AlInAsSb (space group R3m) by r2SCAN → ΔE_f -0.4 eV per atom